Calculated properties

interstitial H in amorphous In-W oxide (In:W = 14:1), mean over samples
functional: r²SCAN
remark: a learned potential made the glass; not checked against measurements; the RPA puts such levels lower in energy; single trapped electrons weren't searched, and may be lower in hybrids; some of its traps are shallow in r2SCAN, and may ionise in a larger cell
E_CBM − ε(+1/-1), each charge state in its own ground-state site: -0.99 eV

m-O2Zr, interstitial Na (Na_i)
functional: HSE06
remark: a lower state may be missing; the host's gap may be too narrow; this method missed its lab check
donor ionization energy (+/0): 0.28 eV

hexagonal La2O3, Ti-on-La substitution (Ti_La)
functional: HSE06
remark: less sure for a partly filled d or f shell; r2SCAN misplaces the host's 4f levels; a charge may not be stable; an unsure finite-size correction; the host's gap may be too narrow; this method missed its lab check
(4−/5−) defect level below the bottom of the conduction band: 0.02 eV

H_i defect in amorphous Ga-Zn oxide, cation ratio Ga:Zn = 2:1, model 8 (168 atoms/cell)
functional: HISS
remark: a learned potential made the glass; not checked against measurements; corrected for the glass's own relaxation
E_c − E(+1/-1) between the ground-state sites of the two charge states (q = -1: hydride only): 0.24 eV